Computed values

Calculations on Ti3B (#31) with r2SCAN yield a volume per atom of 14.0 Å³/atom. With r2SCAN, we obtain for the (11-22) surface of Mn5Ge3 (P63/mcm) a WF of 4.27 eV. With r²SCAN+rVV10, we obtain for the (101) surface of MgHg4Zn3S8 (P-4) a specific surface energy of 0.66 J/m². Calculations on B20 CoGe (#198) with r2SCAN (remark: the magnetic order is undecided) yield a largest local moment of 0.50 μB, a net magnetization of 0.00 T, a spin polarization ratio at the Fermi energy (absolute value) of 0.00 % and an energy of the lowest non-ferromagnetic order relative to the ferromagnetic state of -3 meV per magnetic atom. With r²SCAN+U+rVV10, we obtain for NiMo2O7 (Pa-3) a heat of formation of -1.72 eV atom⁻¹. With r²SCAN+rVV10, we obtain for In2CoCuSe5 (#6) a largest local moment of 2.27 μB, a net magnetization of 0.00 T, a spin polarization ratio at the Fermi energy (absolute value) of 0.00 % and an energy of the lowest non-ferromagnetic order relative to the ferromagnetic state of -44 meV per magnetic atom. With r²SCAN+rVV10, we obtain for Bi4Sn2GaAg (#11) a heat of formation of 0.05 eV atom⁻¹. Calculations on Cu4MgY (#186) with r2SCAN yield a rigidity modulus of 45 GPa and a modulus of elasticity in tension of 118 GPa.